Calculated properties

Within GGA-PBEsol, TiZrSi4 in Amm2, orthorhombic (at 4 GPa) is found to have a density of states within about 0.2 eV of the Fermi energy of 0.226 states/eV per atom.

YScN2 in P4/mmm (+1.8% shear strain between [001] and [110]) was studied in PBE0, where its computed band gap E_g equals 1.67 eV.

Within PET-OMat-S (machine-learned potential), MoHfN2 in P-3m1, trigonal (under biaxial strain of +0.8% in the (10-10) plane) is found to have a total energy per atom referenced to zero strain of 2.694 meV atom⁻¹ and a ⟨σ_∥⟩ (tension positive) of 4.662 GPa.

Within GGA-PBE, In3P2As in Cc, monoclinic is found to have a m_e* of 0.03 m_0.

Ni2CoRu in C2/m, monoclinic (same cell size and shape as FeCoNi2) was studied in GGA-PBE, where its density of states within about 0.2 eV of the Fermi energy equals 1.729 states/eV per atom and its mean magnitude of the group velocity on the Fermi surface equals 2.116 10⁵ m/s.

SnCs2ICl5 in I4mm, tetragonal (under biaxial strain of +3% in the (100) plane) was studied in HSE06@PBE, where its computed minimum direct energy gap equals 2.757 eV.

Pb2Si4CGe5 in P3m1 (at 6 GPa) was studied in DFT-LDA, where its density of states within about 0.4 eV of the Fermi energy equals 0.371 states/eV per atom.

AgMnRhF6 in P42nm was studied in PBE+U, where its volume equals 14.5 Å³/atom.

Within GGA-PBEsol, Cr3VB3C in Amm2, orthorhombic (under biaxial strain of -0.8% in the (001) plane) is found to have an a of 5.719 Å, a cell length b of 2.911 Å, a c lattice constant of 7.772 Å, a crystallographic density D_x of 6.453 g/cm³, a ⟨d_NN⟩ of 1.925 Å and a min. V–1NN distance of 2.152 Å.

Within MACE-MPA-0 (machine-learned potential), Ti2La3N3O4 in I-4m2, tetragonal (+2% axial strain in the [110] direction) is found to have a total energy per atom referenced to zero strain of 3.820 meV atom⁻¹ and a uniaxial stress (tension positive) of 4.528 GPa.

Within DFT-LDA, Ti2LaCsS6 in P-6m2, hexagonal (at 4.5 GPa) is found to have a computed band gap E_g of 0.00 eV.

In the lab, ZrC (Fm-3m) shows a formation enthalpy of -188 kJ/mol (298 K). Within PET-OMat-S (machine-learned potential), zinc-blende ZrC in F-43m is found to have an enthalpy of formation of -0.30 eV atom⁻¹.

Within DFT-LDA, ScZnGaO4 in R3m (on the lattice of ScZnAlO4) is found to have a m_h* (harmonic average over directions) of 1.982 m_0.

HfVO4 in P-421m (-1% biaxial strain in the (001) plane) was studied in GGA-PBE, where its total magnetic moment per atom equals 0.17 μ_B/atom.

SnGeSeTe in Pmc2_1, orthorhombic was studied in r²SCAN+rVV10, where its m_h* (harmonic average over directions) equals 0.300 m_0.

Within PET-OMAD-S (machine-learned potential), CdZnTe2 in P3m1 is found to have a volume of 31.1 Å³/atom.